DFT results

According to PBE, CaCdAsBr (Pmm2) (at 1 GPa) has a conduction-band effective mass of 0.25 mₑ.

According to AM05, Na2TaNbO6 (No. 146) (-1.5% biaxial strain in the (0001) plane) (remark: doubtful: the k-points may have missed a band edge, or a crossing of bands) has a conduction-band effective mass of 2.55 mₑ.